Simulation summary

TiSb2O6F2 [P-3m1]
functional: SevenNet-0+D3(BJ) (machine-learned potential)
remark: doubtful: it relaxed to a cell whose proportions differ from the given one's by over 8%; without LO-TO splitting
top optical phonon: 905 cm-1

Cd5ZnS2Te4 [P3m1]
functional: Stillinger-Weber (force field)
remark: without LO-TO splitting
top optical phonon: 400 cm-1

ordered Cd0.6Zn0.4Se0.6Te0.4 [R3m]
functional: MACE-MPA-0 (machine-learned potential)
remark: without LO-TO splitting
top optical phonon: 151 cm-1

Sr4Au3Sb [I4/mmm]
functional: DFT-PBEsol
remark: without LO-TO splitting
top optical phonon: 149 cm-1

Au2CuIn [P4/mmm]
functional: MACE-MPA-0 (machine-learned potential)
remark: without LO-TO splitting
top optical phonon: 146 cm-1

Ag2CdSTe [P3m1]
functional: DFT-PBEsol
remark: without LO-TO splitting
top optical phonon: 271 cm-1

TaRh5 [Cmmm]
functional: DFT-HSE06
remark: without LO-TO splitting
top optical phonon: 262 cm-1

Ba2CaNbSe6 [C2/m]
functional: SevenNet-0 (machine-learned potential)
remark: without LO-TO splitting
top optical phonon: 218 cm-1

IrHgS4 [P2/m]
functional: PET-MAD-S 1.6 (machine-learned potential)
remark: without LO-TO splitting
top optical phonon: 440 cm-1

RuPd2Au6 [Immm]
functional: PET-OMat-S (machine-learned potential)
remark: without LO-TO splitting
top optical phonon: 150 cm-1

Mg4TaAg5 [P4/mmm]
functional: PET-OMat-S (machine-learned potential)
remark: without LO-TO splitting
top optical phonon: 221 cm-1

Pd3Cu7 [C2/m]
functional: MEAM (force field)
remark: without LO-TO splitting
top optical phonon: 213 cm-1

H4CoNBr3 [P63]
functional: PET-OMat-S (machine-learned potential)
remark: without LO-TO splitting
top optical phonon: 3328 cm-1

LaPtAuPb2 [P4/nmm]
functional: PET-MAD-S 1.6 (machine-learned potential)
remark: without LO-TO splitting
top optical phonon: 162 cm-1

Nb6Re7 [R-3m]
functional: PET-OMat-S (machine-learned potential)
remark: without LO-TO splitting
top optical phonon: 257 cm-1

Ir2CoNiAl4 [P4mm]
functional: PET-OMat-S (machine-learned potential)
remark: without LO-TO splitting
top optical phonon: 430 cm-1